A Ga atom (bonded to 4 O; 3.20 Å from the defect) at an O vacancy holding one H (charge +1; as H on metal; the missing O was bonded to 2 Ga and 1 Zn; nearest metals Ga at 1.9 Å, Zn at 2.7 Å, Ga at 3.1 Å, Zn at 3.2 Å and Ga at 3.3 Å) in amorphous InGaZnO4 with a low mass density of 5.24 g cm⁻³ was studied in DFT (r2SCAN) (remark: not checked against measurements; a learned potential made the glass; without the cell's charged background, about 0.2 eV higher per unit of positive charge; with the core hole its sign may differ), where its Ga 1s binding energy shift in the initial-state approximation, relative to the Ga mean in the pristine film equals 0.24 eV and its Ga 1s binding energy shift in the initial-state approximation, relative to the same atom without the defect equals 0.16 eV.